{"compound": "Rb2OsO4", "space_group": "I-42m", "method": "DFT (LDA)", "remark": "doubtful", "hole conductivity effective mass (directional harmonic mean) [m_e]": 8.422}
{"compound": "Sb8Te3", "space_group": "R-3m", "system": "Nb atom occupying a Sb lattice site (site 2 of 4), 12.5% Nb", "method": "rVV10", "N(E) within ~0.4 eV of EF [states/eV per atom]": 0.576}
{"compound": "MnGaGe", "space_group": "P4/nmm", "system": "Pt atom occupying a Ge lattice site, 1 in 8", "method": "DFT (PBEsol)", "lattice parameter a [angstrom]": 3.858, "lattice parameter c [angstrom]": 5.850, "⟨d⟩ from the doped site to its 9 NNs [angstrom]": 2.577, "per-atom volume change ΔV/V0 [%]": 0.719}
{"compound": "Y2OS2 (0 0 1) surface", "space_group": "P21/c", "system": "6.7 Å film", "method": "DFT (LDA)", "CBM depth below vacuum [eV]": 3.85}
{"compound": "KCuTe (11-20) surface", "space_group": "P-6m2", "system": "11.0 Å film", "method": "hybrid DFT (HSE06)", "CBM depth below vacuum [eV]": 2.33}
{"compound": "Cd3SSeTe", "space_group": "Imm2", "system": "(100) surface, 8.7 Å film", "method": "DFT (PBEsol)", "CBM depth below vacuum [eV]": 4.24}
{"compound": "Sb2SeTe2", "system": "neutral vacant Sb site (next to 2 Se and 4 Te) in a sheet, 20-atom cell, from the pure elements", "method": "DFT (PBEsol)", "formation enthalpy [eV]": 1.86}
{"compound": "LiHTe (1 1 0) surface", "space_group": "Pmc21", "system": "11.2 Å film", "method": "DFT (LDA)", "CBM depth below vacuum [eV]": 3.08}
{"compound": "LiMg2InSe4", "space_group": "Ama2", "method": "mBEEF", "electron effective mass m* [m_e]": 0.22}
{"compound": "Pt2PdNi6", "space_group": "P42/mnm", "system": "(100) surface, 3.8 Å film", "method": "EAM (force field)", "surface energy per unit area [J/m²]": 2.55}
{"compound": "NaBeP", "space_group": "P-6m2", "method": "DFT (PBEsol)", "hole conductivity effective mass (directional harmonic mean) [m_e]": 0.592, "Hill shear modulus [GPa]": 34.49, "VRH Young's modulus [GPa]": 85.06, "elastic modulus C11 [GPa]": 177.5, "elastic modulus C12 [GPa]": 41.98}
{"compound": "Pt2NiAgAl6", "space_group": "P3m1", "method": "DFT (PBEsol)", "mean atomic volume [Å3/atom]": 15.6}
{"compound": "MoSi2-type Au2Al", "space_group": "I4/mmm", "method": "DFT (r2SCAN)", "lattice parameter a [angstrom]": 3.336}
{"compound": "CuIn3P2S2", "space_group": "P-4m2", "method": "hybrid DFT (HSE06)", "theoretical widest DOS gap near the Fermi level EF [eV]": 1.023, "theoretical ε(lowest unoccupied) − ε(highest occupied) [eV]": 1.023}
{"compound": "protactinium tetrachloride (1 1 0) surface", "space_group": "I41/amd", "system": "8.8 Å film", "method": "LDA+SOC", "remark": "doubtful: differences from other cells or methods may come from unequal k-meshes, smearings or other settings", "net magnetization [μB per atom]": 0.12}
{"compound": "δ-Pd2Al3", "space_group": "P-3m1", "system": "Y substituting for Pd, 1 in 18", "method": "MVS", "N(E) within ~0.4 eV of EF [states/eV per atom]": 0.233}